Calculated properties

According to PBE0, trigonal HgMgTe4Zn2 (space group P3m1) (-3% biaxial strain in the (0001) plane) has a calculated Eg of 1.92 eV.
At the SCAN level, cubic AlCuNiTi (space group F-43m) shows a calculated Eg of 0.00 eV.
According to M06-SX, Al3B2As5 (space group R3m) has a calculated Eg of 1.40 eV.
At the DFT-HSE06 level, Sc2PdZn (space group Immm) shows a calculated Eg of 0.00 eV.
At the DFT (LDA) level, trigonal BrNaO6Pd (space group P312) shows a calculated Eg of 1.39 eV.
According to HISS+SOC, tetragonal CaO3Ta (space group P4/mbm) has a calculated Eg of 0.00 eV.
At the DFT-HSE06 level, hexagonal delafossite CuO2Y shows a calculated Eg of 3.96 eV. In the lab, CuO2Y (phase not stated) shows an optical gap of 3.5 eV.
According to DD-r2SCANH, tetragonal AsBiCa2K2 (space group P4mm) has a calculated Eg of 2.20 eV.
At the DFT (LDA) level, CdZnS2 (space group P-4m2) (at 1 GPa) shows a calculated Eg of 1.25 eV.
At the DFT-HSE06 level, BaSnF6 (space group Cmme) shows a calculated Eg of 6.87 eV.
At the DD-r2SCANH level, cubic Li3N (space group Pm-3m) (+2% uniaxial strain along [001], other dimensions held) shows a calculated Eg of 2.21 eV. Experiment gives unstrained Li3N (P6/mmm) a band gap of 2.2 eV (300 K).
At the HSE03 level, Pb2SiGe2C (space group P3m1) shows a calculated Eg of 0.00 eV.
At the DFT-HSE06 level, tetragonal OSc2 (space group P4/nmm) shows a calculated Eg of 0.00 eV.
At the DFT-PBEsol level, PdSbSe (space group Pmn21) shows a calculated Eg of 0.00 eV. Experiment gives PdSbSe (phase not stated) a band gap of 0 eV (a metal, no gap).
At the DD-RSH-CAM level, orthorhombic Al3AsBP3 (space group Pmm2) (-1.5% biaxial strain in the (001) plane) shows a calculated Eg of 1.28 eV.
At the DFT-HSE06 level, MgYInSiO6 (space group R3) shows a calculated Eg of 4.37 eV.
According to GW (G0W0@PBEsol), tetragonal BInN2 (space group P-4m2) has a calculated Eg of 1.57 eV.
At the r2SCAN0 level, rhombohedral AlF6Rh (space group R-3) shows a calculated Eg of 5.77 eV.
According to DFT-HSE06, trigonal F2HNa3 (space group P-3m1) has a calculated Eg of 4.73 eV.
According to GLLB-SC, cubic GeSr2 (space group Fm-3m) (-1.5% uniaxial strain along [111]) has a calculated Eg of 1.09 eV.
At the DFT-HSE06 level, monoclinic MgMn2O3 (space group C2/m) shows a calculated Eg of 3.40 eV.
At the DFT-PBEsol level, orthorhombic Cu3O5Sr2 (space group Cmmm) shows a calculated Eg of 0.00 eV.
At the DD-r2SCANH level, tetragonal Br4PbSr (space group P4/mmm) shows a calculated Eg of 4.52 eV.
According to HSE06@PBE, cubic perovskite CsF3Hg (space group Pm-3m) (-1.2% biaxial strain in the (111) plane) has a calculated Eg of 2.53 eV.
According to DFT-r2SCAN, monoclinic Lu4N2O3 (space group C2/m) has a calculated Eg of 2.25 eV.
At the DFT-HSE06 level, orthorhombic HgPb3SeTe3 (space group Amm2) shows a calculated Eg of 0.74 eV.
At the evGW0@r2SCAN level, tetragonal As2CuGa3Te2 (space group P-4m2) (+1% biaxial strain in the (110) plane) shows a calculated Eg of 0.63 eV.
According to DFT-HSE06, cubic FeMoV2 (space group Fm-3m) has a calculated Eg of 0.00 eV.
According to DD-r2SCANH, YAuS2 (space group R-3m) has a calculated Eg of 3.17 eV.
According to DFT-HSE06, trigonal AlGeP (space group P3m1) (on the lattice of AlSiP) has a calculated Eg of 1.21 eV.
According to DFT-HSE06, α-BaO8P2Zr (space group C2/m) has a calculated Eg of 6.16 eV.
At the DD-r2SCANH level, rhombohedral Ge2NiPtTi2 (space group R3m) (-2% uniaxial strain along [0001]) shows a calculated Eg of 1.13 eV.